Computed values

compound & system & functional & remark & ¹⁷O quadrupole coupling C_Q (eQV_zz/h) [MHz] & η (EFG) \\
\hline
Ga$_{2}$O$_{3}$ (amorphous) & O atom (bonded to 3 Ga; 3.01 Å from the defect) (the lower in coupling of 2 such) at an O vacancy holding two H (charge 0; as two H on metals; the missing O was bonded to 3 Ga; nearest metals Ga at 1.8 Å, Ga at 1.8 Å, Ga at 2.5 Å, Ga at 3.1 Å and Ga at 3.5 Å) & r2SCAN meta-GGA & such values missed their lab check; a learned potential made the glass & 5.55 & 0.26 \\